Simulation summary

Within r2SCAN, UCe2As2N2 in C2/m is found to have a mean Bader charge on cerium atoms of 1.83 e, a mean Bader charge on uranium atoms of 2.10 e, a mean Bader charge on arsenic atoms of -1.40 e and a mean Bader charge on nitrogen atoms of -1.48 e.
Pt3VY2Si4 in P-4m2 was studied in r2SCAN, where its mean Bader charge on yttrium atoms equals 1.79 e, its mean Bader charge on vanadium atoms equals 0.86 e, its mean Bader charge on platinum atoms equals -2.16 e and its mean Bader charge on silicon atoms equals 0.51 e.
Sn3PdRh5 in P6_3/mcm was studied in r2SCAN, where its mean Bader charge on rhodium atoms equals -0.45 e, its mean Bader charge on palladium atoms equals -0.23 e and its mean Bader charge on tin atoms equals 0.82 e.
C6H16Br2GeP2 in C2/c was studied in r2SCAN+rVV10, where its mean Bader charge on germanium atoms equals 0.67 e, its mean Bader charge on carbon atoms equals -0.69 e, its mean Bader charge on phosphorus atoms equals 1.78 e, its mean Bader charge on hydrogen atoms equals 0.08 e and its mean Bader charge on bromine atoms equals -0.66 e.
Within r2SCAN+rVV10, BaBiSb in Cmcm is found to have a mean Bader charge on barium atoms of 1.23 e, a mean Bader charge on bismuth atoms of -0.53 e and a mean Bader charge on antimony atoms of -0.70 e.
Within r2SCAN+rVV10, SnThLi2Br8 in P-1 is found to have a mean Bader charge on lithium atoms of 0.90 e, a mean Bader charge on thorium atoms of 2.45 e, a mean Bader charge on tin atoms of 1.22 e and a mean Bader charge on bromine atoms of -0.68 e.
Within r2SCAN, Ni7P3 in R-3 is found to have a mean Bader charge on nickel atoms of 0.16 e and a mean Bader charge on phosphorus atoms of -0.38 e.
Within r2SCAN, SnInCd2Pd2Li2 in P-4m2 is found to have a mean Bader charge on lithium atoms of 0.86 e, a mean Bader charge on palladium atoms of -0.87 e, a mean Bader charge on cadmium atoms of 0.06 e, a mean Bader charge on indium atoms of 0.03 e and a mean Bader charge on tin atoms of -0.12 e.
CeOSe in P4/nmm was studied in r2SCAN, where its mean Bader charge on cerium atoms equals 2.13 e, its mean Bader charge on oxygen atoms equals -1.22 e and its mean Bader charge on selenium atoms equals -0.91 e.
Within r2SCAN+rVV10, C2H8NO3P in P212121 is found to have a mean Bader charge on carbon atoms of -0.16 e, a mean Bader charge on hydrogen atoms of 0.30 e, a mean Bader charge on phosphorus atoms of 3.66 e, a mean Bader charge on oxygen atoms of -1.52 e and a mean Bader charge on nitrogen atoms of -1.17 e.
monoclinic Ga2S3 was studied in r2SCAN, where its mean Bader charge on gallium atoms equals 1.32 e and its mean Bader charge on sulfur atoms equals -0.88 e.
Within r2SCAN, Zn3La7 in C2/m is found to have a mean Bader charge on lanthanum atoms of 0.66 e and a mean Bader charge on zinc atoms of -1.53 e.
La2Ni12Si7 in P-6 was studied in r2SCAN, where its mean Bader charge on lanthanum atoms equals 1.48 e, its mean Bader charge on nickel atoms equals -0.35 e and its mean Bader charge on silicon atoms equals 0.18 e.
Mo2NbHf in Fm-3m was studied in r2SCAN, where its mean Bader charge on hafnium atoms equals 1.07 e, its mean Bader charge on niobium atoms equals 0.52 e and its mean Bader charge on molybdenum atoms equals -0.79 e.
In5S5Br in Pmn2_1 was studied in r2SCAN, where its mean Bader charge on indium atoms equals 1.11 e, its mean Bader charge on sulfur atoms equals -0.98 e and its mean Bader charge on bromine atoms equals -0.65 e.
Within r2SCAN, Ba4Ru3PoO12 in C2/m is found to have a mean Bader charge on barium atoms of 1.62 e, a mean Bader charge on ruthenium atoms of 1.73 e, a mean Bader charge on polonium atoms of 2.48 e and a mean Bader charge on oxygen atoms of -1.18 e.
Within r2SCAN, In2IrCo2Sc5 in P4/mbm is found to have a mean Bader charge on scandium atoms of 1.43 e, a mean Bader charge on cobalt atoms of -1.63 e, a mean Bader charge on iridium atoms of -2.25 e and a mean Bader charge on indium atoms of -0.82 e.
Within r2SCAN, ZnInON in Pca21 is found to have a mean Bader charge on zinc atoms of 1.22 e, a mean Bader charge on indium atoms of 1.61 e, a mean Bader charge on oxygen atoms of -1.29 e and a mean Bader charge on nitrogen atoms of -1.55 e.
Within r2SCAN+rVV10, ScCaTlCl6 in P-31c is found to have a mean Bader charge on thallium atoms of 0.80 e, a mean Bader charge on calcium atoms of 1.60 e, a mean Bader charge on scandium atoms of 2.02 e and a mean Bader charge on chlorine atoms of -0.74 e.
Ru3Sr8N8 in C2/m was studied in r2SCAN, where its mean Bader charge on strontium atoms equals 1.43 e, its mean Bader charge on ruthenium atoms equals 0.26 e and its mean Bader charge on nitrogen atoms equals -1.53 e.
Au4CuMn in P4/mmm was studied in r2SCAN, where its mean Bader charge on manganese atoms equals 1.06 e, its mean Bader charge on copper atoms equals 0.41 e and its mean Bader charge on gold atoms equals -0.37 e.
Ru5Mo in Cm was studied in r2SCAN, where its mean Bader charge on molybdenum atoms equals 0.73 e and its mean Bader charge on ruthenium atoms equals -0.15 e.
SiPBr in Pmn21 was studied in r2SCAN+rVV10, where its mean Bader charge on silicon atoms equals 2.19 e, its mean Bader charge on phosphorus atoms equals -1.52 e and its mean Bader charge on bromine atoms equals -0.67 e.
TaAlBa2S6 in R-3m was studied in r2SCAN, where its mean Bader charge on barium atoms equals 1.56 e, its mean Bader charge on aluminum atoms equals 2.39 e, its mean Bader charge on tantalum atoms equals 2.23 e and its mean Bader charge on sulfur atoms equals -1.29 e.